BaSr2MgSi2O8 in P-3m1, no. 164 was studied in diffusion Monte Carlo on cohesion (with LDA's fixed nodes, against r2SCAN), where its correction by diffusion Monte Carlo to the cohesive energy equals -0.04 eV per atom.

Within diffusion Monte Carlo on cohesion (with LDA's fixed nodes, against r2SCAN), LiSiB in P63mc is found to have a correction by diffusion Monte Carlo to the cohesive energy of -0.09 eV per atom.